Calculated properties

r²SCAN+rVV10 gives GaBi in C2/m a shortest Ga–Ga bond length of 2.75 Å and a shortest Ga–Bi bond length of 3.01 Å.